Calculated properties

Q: What does B3LYP-D4/C-PCM with no outer waters give for [In(C<sub>6</sub>H<sub>5</sub>O<sub>7</sub>)(H<sub>2</sub>O)<sub>3</sub>](aq) (octahedral, singlet, ligand bound by 1 alcohol O and 2 carboxyl O, protonated at carboxyl O; ligand, in any protonation state: citrate)?
A: The bond length from In to the ligand's alcohol O is 2.106 Å, the shortest In–O(carboxyl) bond length is 2.160 Å, the longest In–O(carboxyl) bond length is 2.179 Å, the minimum In–O(H2O) bond distance is 2.217 Å and the In–H2O bond length (max) is 2.236 Å.